Simulation summary

[r2SCAN, quasi-harmonic to first order] MnGe (P213): α_V/3 at room temperature (r2SCAN) = 26.6 ×10⁻⁶ K⁻¹, r2SCAN-calculated mean Grüneisen constant at room temperature = 2.07, constant-volume thermal pressure coefficient at room temperature from the r2SCAN functional = 5.67 MPa/K
[r2SCAN+rVV10, quasi-harmonic to first order] chalcopyrite CdSiAs₂: α_V/3 at room temperature (r2SCAN) = 5.3 ×10⁻⁶ K⁻¹, r²SCAN mean coefficient of linear thermal expansion (CLTE) between 300 and 1000 K = 6.0 ×10⁻⁶ K⁻¹, r2SCAN-calculated mean Grüneisen constant at room temperature = 0.70, constant-volume thermal pressure coefficient at room temperature from the r2SCAN functional = 1.11 MPa/K, linear thermal expansion coefficient along the a axis at room temperature (r2SCAN) = 8.0 ×10⁻⁶ K⁻¹, r2SCAN b-axis CTE at room temperature = 8.0 ×10⁻⁶ K⁻¹
[r2SCAN, quasi-harmonic to first order] hexagonal Zr₆Ni₂₀P₁₃ (P6̄): α_V/3 at room temperature (r2SCAN) = 10.9 ×10⁻⁶ K⁻¹, r²SCAN mean coefficient of linear thermal expansion (CLTE) between 300 and 1000 K = 11.8 ×10⁻⁶ K⁻¹, r2SCAN-calculated mean Grüneisen constant at room temperature = 2.19, constant-volume thermal pressure coefficient at room temperature from the r2SCAN functional = 6.54 MPa/K
[r2SCAN, quasi-harmonic to first order] α-NaAlO₂: α_V/3 at room temperature (r2SCAN) = 11.0 ×10⁻⁶ K⁻¹, r²SCAN mean coefficient of linear thermal expansion (CLTE) between 300 and 1000 K = 13.2 ×10⁻⁶ K⁻¹, r2SCAN-calculated mean Grüneisen constant at room temperature = 1.48, constant-volume thermal pressure coefficient at room temperature from the r2SCAN functional = 4.67 MPa/K